Calculated properties

Zn5Rb2Sb4 [Cmcm], structure optimized with r2SCAN, axes chosen so that c > a > b by PBEsol (remark: without dispersion, so weakly bound layers or chains may lie too far apart; its Fermi surface is small, so slight doping could change this greatly; it has a gap, or nearly one, in some functional, so may be no metal) -> mean Fermi velocity vF 4.96 ×10⁵ m/s
fcc Rh(111)/bcc Ta(110)/fcc Rh(111) trilayer with a spacer 2 atomic planes thick, written from the bottom layer up, lattice-matched with 11:9:11 surface cells, strains up to 0.4%, close-packed rows misoriented by 5° at the lower interface and 5° at the upper, upper lead in the same crystal orientation as the lower by PBEsol + Landauer transport (remark: the same calculation in r2SCAN missed its lab check on sharp joins of pure metals; an idealized interface) -> area-specific resistance 1.38 fΩ m², mean electron reflection probability 75.1 %, Landauer conductance per unit area 0.5460 ×10¹⁵ S/m²
gaseous phenol, C atom (bonded to H and 2 C; the 2nd highest in binding energy of 3 such; one of 2 alike), free molecule by PBEsol ΔSCF on r2SCAN+rVV10 geometries -> vacuum-referenced C 1s core-level binding energy calibrated against one experimental peak 290.21 eV, C 1s binding energy shift relative to C bonded to 4 H in gas-phase CH4 -0.63 eV
3C-silicon carbide, carbon–silicon divacancy, 3C polytype, charge -1, spin 1/2, about Cs symmetry, nucleus: C with 4 Si at 1.88 to 1.91 Å, 2.94 Å from the atom with the most spin, mean of 2 alike by DD-PBE0 on HSE06 geometries -> ¹³C Fermi contact term a 15.4 MHz, dipolar ¹³C hyperfine coupling constant T (A∥ = a_iso + 2T) 3.68 MHz, Voronoi atomic spin population ρ 0.034 electrons